formula  system  theory  remark  result
hydroxylated m-ZrO2(-111) slab with 4.5 bridge-bonded OH per nm² of surface  Cl atom (bonded to Si; one of 3 alike) of intact adsorbed Si2Cl6, surface coverage 0.75 nm⁻²  r2SCAN on r2SCAN+rVV10 geometries  partly dissociated, with a bond stretched by over 18%; a bond of the surface opens  Bader charge of Cl (ground state) -0.73 e; Bader charge of Cl (with the core hole, counting its charge) 0.02 e; adsorbate's gain of Bader electrons with the core hole (which overstates the charge transfer) 0.14; range of the initial-state Cl 2p3/2 shifts over the like atoms (highest less lowest) 0.26 eV
clean C54 TiSi2(001) surface  Cl atom (bonded to Ti of the surface; Cl-surface Ti 2.26 Å; one of 2 alike) of reacted GeCl4 (split into Ge (on Si) and 4 × Cl (on Ti)), surface coverage 0.64 nm⁻²  r2SCAN on r2SCAN+rVV10 geometries  the thin slab distorts; the surface is metastable, as it has a lower form; other products may be lower  Bader charge of Cl (ground state) -0.61 e; Bader charge of Cl (with the core hole, counting its charge) -0.01 e; adsorbate's gain of Bader electrons with the core hole (which overstates the charge transfer) 0.50
bare Mo(110)  Cl atom (in Cl2Nb; bonded to Nb, and to Mo of the surface; one of 2 alike) of reacted NbCl5 (split into Cl2Nb (on Mo) and 3 × Cl (on Mo)), coverage 0.89 per nm²  r2SCAN on r2SCAN+rVV10 geometries  other products may be lower  Bader charge of Cl (ground state) -0.64 e; Bader charge of Cl (with the core hole, counting its charge) -0.07 e; adsorbate's gain of Bader electrons with the core hole (which overstates the charge transfer) 0.74; range of the initial-state Cl 2p3/2 shifts over the like atoms (highest less lowest) 0.09 eV
clean TiN(100)  Cl atom (bonded to Ti of the surface; one of 2 alike) of reacted GaCl3 (split into ClGa (on Ti) and 2 × Cl (on Ti)), surface coverage 0.86 nm⁻²  r2SCAN on r2SCAN+rVV10 geometries  other products may be lower  Bader charge of Cl (ground state) -0.71 e; Bader charge of Cl (with the core hole, counting its charge) -0.04 e; adsorbate's gain of Bader electrons with the core hole (which overstates the charge transfer) 0.36
H/4H-SiC(0001) (1 ML, atop Si)  Cl atom (in ClF, which has no bond to the surface; bonded to F) of reacted ClF3 (split into ClF (with no bond to the surface) and 2 × F (on Si)), surface coverage 1.02 nm⁻²  r2SCAN on r2SCAN+rVV10 geometries  other products may be lower; less sure, as electrons probably drifted into a level that the hole pulls down; a charge-transfer final state, so the main line may lie higher  Bader charge of Cl (with the core hole, counting its charge) 0.58 e; adsorbate's gain of Bader electrons with the core hole (which overstates the charge transfer) 0.48
adsorbate-free Al(111)  Cl atom (bonded to Si) of intact adsorbed SiHCl3, surface coverage 0.91 nm⁻²  r2SCAN on r2SCAN+rVV10 geometries  partly dissociated, with a bond stretched by over 18%; at best metastable, as a reacted form is lower; a charge-transfer final state, so the main line may lie higher  Bader charge of Cl (with the core hole, counting its charge) -0.06 e; adsorbate's gain of Bader electrons with the core hole (which overstates the charge transfer) 0.55
adsorbate-free Rh(111)  Cl atom (bonded to 3 Rh of the surface; one of 2 alike) of reacted WOCl4 (split into Cl2OW (on Rh) and 2 × Cl (on Rh)), surface coverage 1.01 nm⁻²  r2SCAN on r2SCAN+rVV10 geometries  other products may be lower  Bader charge of Cl (ground state) -0.38 e; Bader charge of Cl (with the core hole, counting its charge) 0.01 e; adsorbate's gain of Bader electrons with the core hole (which overstates the charge transfer) 0.68
fully F-covered Si(111) (one terminal F per top Si)  Cl atom (bonded to Si of the surface) of reacted ZrCl4 (split into Cl3FZr (with F from the slab, on F) and Cl (on Si)), surface coverage 0.87 nm⁻²  r2SCAN on r2SCAN+rVV10 geometries  an idealized termination; other products may be lower  Bader charge of Cl (ground state) -0.72 e; Bader charge of Cl (with the core hole, counting its charge) -0.01 e; adsorbate's gain of Bader electrons with the core hole (which overstates the charge transfer) 0.24
clean m-HfO2(001)  Cl atom (bonded to Al) of intact adsorbed AlCl3, surface coverage 0.95 nm⁻²  r2SCAN on r2SCAN+rVV10 geometries  the surface is metastable, as it has a lower form; at best metastable, as a reacted form is lower  Bader charge of Cl (ground state) -0.80 e; Bader charge of Cl (with the core hole, counting its charge) 0.03 e; adsorbate's gain of Bader electrons with the core hole (which overstates the charge transfer) 0.18
clean β-Si3N4(0001) slab  Cl atom (bonded to Ta, and to Si of the surface; Cl-Ta 2.85 Å, Cl-surface Si 2.08 Å) of intact adsorbed TaCl5, surface coverage 0.67 nm⁻²  r2SCAN on r2SCAN+rVV10 geometries  the surface is metastable, as it has a lower form; partly dissociated, with a bond stretched by over 18%  Bader charge of Cl (ground state) -0.70 e; Bader charge of Cl (with the core hole, counting its charge) -0.01 e; adsorbate's gain of Bader electrons with the core hole (which overstates the charge transfer) 0.22